TiCu3Al2 (10-10) (space group P6_3/mmc), film 7.1 angstroms in thickness
functional: SG4
remark: doubtful: it includes the strain energy of another functional's geometry
E_surf: 2.1 J/m2

Cs2MnCl6 (110) (space group Fm-3m), film 7.2 angstroms in thickness
functional: PBEsol
magnetic moment: 0.3 μ_B/atom